Within r2SCAN meta-GGA, Sr2AgLiTe2F2 (P-4m2) is found to have a volume of 22.5 Å³/atom.
Within DFT (PBEsol), Al6VTa (Amm2) is found to have a volume of 15.1 Å³/atom.